Calculations on an O vacancy near the interface of monoclinic HfO2(001) on amorphous SiO2 (0.2 Å into the monoclinic HfO2 from interface 1, at a site bonded to 2 Hf + 1 Si) with r²SCAN (remark: one site in one model; one charge is only metastable; the defect moves or rebonds away from this site; the same calculation in HSE06 missed its lab check) yield an Et − EV (+2/+1, m-HfO2) of 4.80 eV.